Calculated properties

Compound	Symmetry	System	Theory	Remark	Result
In1 Nb5(1 1 0) slab	P4/mmm	slab thickness = 4.8 Å	HSEsol+SOC	-	electron work function 4.6 eV
Nb5Pd4Au	P4/mmm	-	PBEsol	-	bulk elastic modulus 211 GPa
Bi2 Br1 S4 Sc1	C2/m	neutral Bi vacancy (V_Bi), vs. pure elements, 48 atoms/cell	OFR2	doubtful: it includes the strain energy of another functional's geometry	formation enthalpy 4.2 eV
Cs1 Rb1 Te1	F-43m	neutral Cs vacancy (V_Cs), 24 atoms/cell	LDA	-	net μ_spin per cell 0.998 μ_B; largest local magnetic moment (spin contribution) 0.068 μ_B
W2MoSi5C8	R3m	N substituting for C (site 7 of 8), 12.5% N	r2SCAN	-	D(E) averaged from about 0.4 eV below to about 0.4 eV above EF 0.370 states/eV per atom
Ag1 Mg4 Sr1 Zn2	R-3m	neutral Zn self-interstitial (Zn_i), vs. pure elements, 32 atoms/cell	HSE06	doubtful: it includes the strain energy of another functional's geometry	formation enthalpy -0.3 eV
Al2 Ga1 In1 S6	R3	-	PET-OMat-S (machine-learned potential)	-	average volume per atom 19 Å^3/atom
Al1 Cu1 Ni1 Zr1	F-43m	-	EAM (force field)	-	min. optical phonon freq. at Γ (imag. as negative) 161.5 cm^-1
MAX-phase Ti2GaC(11-20) slab	-	slab thickness = 4.6 Å	r2SCAN+SOC	-	electron work function 3.7 eV
Co3 Ga2 Zn1	P4/mmm	Fe replacing Co (Fe_Co) (next to 8 Ga), 1-in-12 replacement	r2SCAN	doubtful: it includes the strain energy of another functional's geometry	energy of substitution 0.8 eV
Co1 Hf6 Pd2	Amm2	-	r2SCAN	-	average volume per atom 19 Å^3/atom
chalcopyrite AgGaS2	I-42d	Sc substituting for Ag, 1 in 16	PBEsol	-	energy of substitution -0.8 eV
LaTeSe2O	P4/nmm	(100) surface, 4.1 Å film	PBEsol	-	electron work function 3.8 eV
Co5 Fe1(10-10) slab	P-3m1	slab thickness = 6.8 Å	HSE06	doubtful: the cells may differ in a second way, such as a distortion that only some of them made, so their differences needn't come from the stated change	electron work function 4.9 eV
Cr8 N1(1 0 0) slab	P4_2/mnm	slab thickness = 8.2 Å	r2SCAN	-	electron work function 4.7 eV
InGa3Al2N6	Pmm2	C substituting for N (site 2 of 4), 1 in 12	PBEsol	-	energy of substitution 3.8 eV